First-principles data

r2SCAN+rVV10 gives the α-MoO$_{3}$(010)-supported W_4 cluster (bare support) (lowest-energy isomer identified, without surface reaction) (remark: this method missed its lab check; an atom lies within the surface; includes a change of depth between the clusters; a larger cell may hold a lower, longer shape; rests on an intact structure that is metastable against reacting with the surface) an energy required to break up into separate 2- and 2-atom clusters on the surface of 0.08 eV. HSE06-D3(BJ)//r2SCAN+rVV10 with a ωB97M-V cluster correction predicts that the etch step (*N)2SiF2 + HCl(g) → (*N)SiClF2 + *NH (HCl breaking the Si-N back bond; once the site has reacted with 1 HF) on β-Si$_{3}$N$_{4}$(10$\bar{1}$0) with surface group densities of 4.5 nm⁻² for NH$_{2}$ and 4.5 nm⁻² for NH (1.32 nm² supercell) (remark: not checked against measurements; a proton is already shared or passed in the adsorbed state) has an adsorption energy of the pre-reaction complex (negative if exothermic) of -1.19 eV. RPBE on rescaled r2SCAN geometries gives (210) cleavage of C1 Zr1 (Fm$\bar{3}$m, No. 225) (cleaved between atomic layers 1.05 Å apart, each surface terminated by both Zr and C) (remark: not checked against measurements) a relaxed cleavage energy (sum over both faces, 1×1 cell) of 4.37 J/m^2, a rigid W$_{sep}$ (both faces together, unrelaxed) of 5.28 J/m^2 and a peak cohesive stress in unrelaxed cleavage, approximated by the stress at r2SCAN's peak-stress opening of 33.4 GPa. harmonic transition-state theory on optB88-vdW//rev-vdW-DF2 gives SiN(CH$_{3}$)$_{2}$* dissociation into N(CH$_{3}$)$_{2}$* and Si* on the Si/Ti-terminated Ti$_{5}$Si$_{3}$(0001) surface (remark: the same calculation in rev-vdW-DF2 missed its lab check on barriers; the program warned about an electronic state) a decadic logarithm of the forward rate coefficient in s⁻¹ at 200 °C of 3.2, a decadic logarithm of the forward rate coefficient in s⁻¹ at 300 °C of 5.0, a decadic logarithm of the forward rate coefficient in s⁻¹ at 400 °C of 6.3 and a common logarithm of the rate constant of the back reaction in s⁻¹ per site, at 300 °C and unit coverages of 3.1. ωB97M-V//r2SCAN+rVV10 predicts that the ligand transfer F* + TaCl5 → Cl* + TaFCl4, which hands Cl to a top Al atom (originally bonded to 3 O and 3 F) on fluorinated α-Al$_{2}$O$_{3}$(0001) with 15.3 F/nm² (surface unit cell of 1.37 nm²) (remark: r2SCAN+rVV10 missed its lab check on barriers; a lower path may exist; a surface atom is also pulled from its site; the product has a lower form) has an overall activation barrier including product desorption (maximum energy increase from any state to a subsequent one) of 2.83 eV. PBE0-D3(BJ) on r2SCAN+rVV10 geometries gives the reaction Se-Se + CH3OH → Se-OCH3 + H-Se of one molecule with one Se-Se bond in GeSe$_{2}$ in the amorphous state (at one 2.36 Å bond picked for a low transition state, with the attacked Se bonded to 1 Ge and 1 Se, and the leaving Se to 1 Se and 1 Ge at an angle of 101° to the bond) (remark: the same calculation in r2SCAN+rVV10 missed its lab check on reaction energies; a learned potential made the glass) an overall reaction energy from the free gas molecule and guest-free glass to the product (negative if downhill) of 1.13 eV. LAK on r2SCAN geometries gives an H on metal at an O vacancy holding one H (charge +1) in indium zinc oxide (amorphous, 1 In per 3 Zn) (remark: such values missed their lab check, which had only other elements; a learned potential made the glass; some sites aren't minima in HSE06; some sites include a lasting rearrangement of the glass) a site-averaged ²H quadrupolar coupling magnitude abs(C_Q) over 8 sites bonded to 2 Zn of 0.051 MHz. binary-encounter-Bethe (BEB) theory on G0W0 levels//ωB97X-D3(BJ) gives gaseous La(SiH3)Cl2 (name: dichloro(silyl)lanthanum) (remark: not checked against measurements) a total electron-impact ionization cross section at 70 eV of 18.0 Å², a total electron-impact ionization cross section at 100 eV of 16.8 Å², a total electron-impact ionization cross section at 200 eV of 12.5 Å², a total electron-impact ionization cross section at 500 eV of 7.00 Å² and a total electron-impact ionization cross section at 1000 eV of 4.16 Å².